r2SCAN gives a film, in (111) orientation, of palladium zinc boride (Pd₆Zn₂B) (approximately 9 Å thick, indexed in the ordered unit cell, with Pt on the outermost Pd sites) (remark: doubtful) a density of states within about 0.2 eV of the Fermi level of 0.439 states/eV per atom.
HISS gives a (101̄0) slab of nickel lead fluoride (NiPbF₆) (No. 148) (6.0 Å thick layer) an ionization energy of 10.83 eV.
HLE17 gives As₂BaO₁₁Ta₂ (No. 166) a calculated widest gap near the Fermi level of 2.876 eV and a calculated gap between filled and empty levels of 2.876 eV.
PBEsol gives Nb substituting for V in MgVO3 (Cmcm) (1 in 8) a substitution energy of 0.32 eV.
PBEsol predicts that the (110) surface of SrGaN (P4/nmm) (10.7 Å film) has a work function of 2.99 eV.
HISS predicts that TaNi7As2 (I4/mmm) has a density of states within about 0.4 eV of the Fermi level of 0.500 states/eV per atom.
HSEsol predicts that the (100) surface of Rb2RuCl5Br (I4mm) (3.5 Å film) has an ionization energy of 6.95 eV.
HSE06 gives Zr substituting for Hf (Zr(Hf)) in cubic HfO₇V₂ (No. 205) (1 out of 4) (remark: doubtful: it includes the strain energy of another functional's geometry) a substitution energy of 0.17 eV.
r²SCAN+D3(BJ)-ATM+SOC gives P substituting for S (P(S)) (site 5 of 7) in S₇Ta₂TeW₂ (No. 156) (1 out of 21) a density of states within about 0.4 eV of the Fermi level of 0.336 states/eV per atom.
PBEsol predicts that GeHf₂O₈Sn (No. 119) (remark: doubtful) has a hole mass (harmonic mean over directions) of 1.614 m_e.
BEEF-vdW predicts that Mg2FePd9 (P4/mmm) has a density of states within about 0.4 eV of the Fermi level of 0.878 states/eV per atom, a spin polarisation near the Fermi level of -18.65 % and a largest spin moment on one atom of 3.191 μB.
PBEsol predicts that the (100) GeLi₂PbSe₄ surface (No. 121) (6.8 Å thick layer) has an ionization energy of 6.07 eV.
r2SCAN predicts that the (100) CCr₂Sc₂Si₂ surface (No. 12) (8.5 Å thick layer) (remark: doubtful) has a surface energy of 2.23 J/m².
PBEsol predicts that a neutral vacancy on the N sublattice (V(N)) (site 2 of 4) in hafnium titanium nitride (HfTi₂N₃) (No. 2) (vs. pure elements, 24 atoms/cell) has a formation energy of 2.89 eV.
LDA predicts that Ca substituting for Cu (Ca(Cu)) (site 2 of 3) in C₃Cu₂S₃ (No. 2) (1 out of 8) (remark: doubtful: it includes the strain energy of another functional's geometry) has a substitution energy of -3.51 eV.
MACE-MPA-0 (machine-learned potential) predicts that molybdenum tungsten ruthenium germanide (MoWRu₆Ge₈) (No. 146) has a volume of 14.7 Å³ per atom.
HSE06 predicts that the (110) surface of InGaAs2 (I-42d) (8.3 Å film) has an ionization energy of 5.35 eV.
HSE06 gives iridium platinum palladium silicide (IrPt₅Pd₄Si₅) (No. 5) (middle dopant–dopant configuration) a density of states within about 0.4 eV of the Fermi level of 0.254 states/eV per atom.
r2SCAN predicts that Lu substituting for La (Lu(La)) (6-fold site) in lanthanum silver oxide (La₃AgO₆) (No. 10) (1 out of 12) has a substitution energy of 0.11 eV.
GLLB-SC gives tantalum niobium oxide (TaNbO₅) (No. 8) a calculated band gap of 5.38 eV.
PBEsol predicts that Mg substituting for Ga (Mg(Ga)) (site 1 of 4) in AsGa₄N₂P (No. 6) (1 out of 16) has a density of states within about 0.4 eV of the Fermi level of 0.132 states/eV per atom.
rMS-RPBEl predicts that the (101) surface of BaRh2B2 (I4/mmm) (3.7 Å film) (remark: doubtful: it includes the strain energy of another functional's geometry) has a surface energy of 1.36 J/m².
r2SCAN predicts that In substituting for Ga (In(Ga)) in gallium aluminum antimonide (GaAl₂Sb₃) (No. 3) (1 out of 4) has a substitution energy of 0.03 eV.
PBEsol gives the (100) surface of NiTi (P21/m) (8.4 Å film) a calculated band gap of 0.00 eV. As measured, bulk NiTi (martensite, P21/m) has a band gap of 0 eV (metallic, no gap).
r²SCAN+SOC gives a neutral Al-on-S antisite defect (Al(S)) in zirconium aluminum sulfide (Zr₃AlS) (No. 63) (30 atoms/cell) a density of states within about 0.4 eV of the Fermi level of 0.633 states/eV per atom.
CAM-B3LYP predicts that lanthanum hafnium oxide (La₂HfO₅) (No. 15) has a calculated widest gap near the Fermi level of 7.980 eV and a calculated gap between filled and empty levels of 7.980 eV.
MS1 gives hafnium titanium selenide (Hf₂TiSe₆) (No. 162) a calculated smallest direct gap of 0.965 eV.
vdW-DF2 gives the (110) surface of VMnFeAl (F-43m) (4.0 Å film) (remark: doubtful) a magnetic moment of 0.65 μB per atom.
BEEF-vdW gives a (0001) slab of nickel gold antimonide (Ni₃AuSb₈) (No. 148) (7.3 Å thick layer) a work function of 4.72 eV.
HSE06 predicts that a neutral vacancy on the Ti sublattice (V(Ti)) (3-fold site) in As₂S₂Ti₇ (No. 44) (vs. pure elements, 33 atoms/cell) (remark: doubtful: it includes the strain energy of another functional's geometry) has a formation energy of 2.75 eV.
r²SCAN+rVV10 predicts that Lu substituting for W (Lu(W)) in hexagonal CW (1 out of 18) (remark: doubtful: it includes the strain energy of another functional's geometry) has a substitution energy of 2.95 eV.
r2SCAN gives thallium iron bromide (TlFeBr₃) (No. 62) a magnetic moment of 0.80 μB per atom.